{"compound": "HfZrTiPtAu₂Al₃", "space_group": "Pm", "method": "r2SCAN", "formation energy from the elements [eV atom⁻¹]": -0.82}
{"compound": "2H-silver aluminate", "system": "copper atom occupying a silver lattice site (Cu_{Ag}), 1 of 8 replaced", "method": "HSE06", "remark": "doubtful: it includes the strain energy of another functional's geometry", "energy of substitution [eV]": -0.47}
{"compound": "Fe₂Ir(110) slab", "space_group": "C2/m", "system": "7.9 Å slab", "method": "PBEsol", "DOS near E_F (about ±0.2 eV) [states/eV per atom]": 1.352, "spin polarization P close to the Fermi level [%]": -2.19, "maximum local spin moment [μ_B]": 2.856}
{"compound": "ZrWMo₂S₈", "space_group": "P6̄m2", "system": "neutral molybdenum vacancy defect (Vac_{Mo}), 36-atom simulation cell, with respect to the elemental phases", "method": "HSE06", "remark": "doubtful: it includes the strain energy of another functional's geometry", "energy of formation [eV]": 6.55}
{"compound": "Mg₃RhPd₂Ga₃", "space_group": "P6̄2m", "method": "r2SCAN", "length of lattice vector a [Å]": 7.299, "c [Å]": 3.125}
{"compound": "Cs₂PtH₄", "space_group": "P4₂/mnm", "system": "iron atom occupying a platinum lattice site (Fe_{Pt}), 1 of 4 replaced", "method": "PBEsol", "total spin magnetic moment of the cell [μ_B]": 2, "maximum local spin moment [μ_B]": 1.981}
{"compound": "ordered BeZn₂Se₀.₅Te₂.₅", "space_group": "Cm", "method": "r2SCAN", "length of lattice vector a [Å]": 15.50, "b-axis lattice constant [Å]": 4.150, "c [Å]": 9.932}
{"compound": "double perovskite Ca₂FeSbO₆", "system": "cobalt atom occupying an iron lattice site (Co_{Fe}), 1 of 4 replaced", "method": "r²SCAN+rVV10", "remark": "not the ground state", "total spin magnetic moment of the cell [μ_B]": 19, "maximum local spin moment [μ_B]": 4.069}